Ge dangling bond (backed by two Si and one Ge) with N in place of the Ge near the interface of SiO2 on relaxed Si0.5Ge0.5(001), 1.4 Å into the Si0.5Ge0.5 from interface 1
functional: r2SCAN
remark: one site in one model; shallow levels aren't counted
q (E$_{VBM}$ ≤ E$_F$ ≤ E$_{CBM}$, Si$_{0.5}$Ge$_{0.5}$): 0.00 e